Calculated properties

1. Rb₂GdScO₄ in P2/m, No. 10: HSE theoretical band gap 4.69 eV